Crystal & Case & Method & V-S distance [Å] \\
\hline
gaseous VS & name: vanadium monosulfide & ωB97X-D3(BJ) & 2.033 \\